DFT results

Al2In2Li4Se3S5 (P1), (100) in-plane biaxial strain of +1%, no out-of-plane cell relaxation
functional: DFT (PBEsol)
avg. NN distance rNN: 2.365 angstrom
shortest bond length from Al to its first coordination sphere: 2.263 angstrom
largest Al–ligand distance in the first coordination shell: 2.407 angstrom

BiSb3S3 (R-3m)
functional: r²SCAN+D3(BJ)
electronic density of states near the Fermi level (within about 0.4 eV): 0.085 states/eV per atom